Calculated properties

Task: estimate the r²SCAN ΔSCF on HSE06 geometries result for a Si atom (bonded to 3 Si at 2.35 to 2.40 Å; 0.0 Å from the defect's centre; 0.4 Å into the Si from the interface) at a Si dangling bond (backed by three Si, a model of the Pb1 centre) (charge -1; 0.4 Å into the Si from the interface) in a stack of SiO2/Si(001) interface (remark: atoms' shifts narrowly missed their lab check; one small model of the interface; the frozen core made Si's shifts 12% too large in test molecules).
Answer: Si 2p chemical shift relative to the same atom in the absence of the defect -1.70 eV

Q: What does HSE06 ΔSCF on r²SCAN geometries give for In on Si's site next to interstitial F in diamond cubic Si (Fd-3m) (charge 0, atom: Si with 1 F at 1.65 Å and 3 Si at 2.33 Å, 1.7 Å from the defect) (remark: such values missed their lab check; one k-point can split like atoms by about 0.3 eV; the frozen core may make Si's shifts 10 to 20% too large)?
A: The Si 2p binding energy shift with respect to the pristine bulk is 1.09 eV.

Q: What does r²SCAN ΔSCF on HSE06 geometries give for the mean line of the regular Si atoms inside the amorphous SiO2 in a stack of nitrided SiO2 on the 4H-SiC{0001} faces (remark: one small model of the interface; the frozen core made Si's shifts 12% too large in test molecules; includes this model's interface dipole)?
A: The ΔEB(Si 2p) referenced to the average line position inside the 4H-SiC layer is 2.72 eV.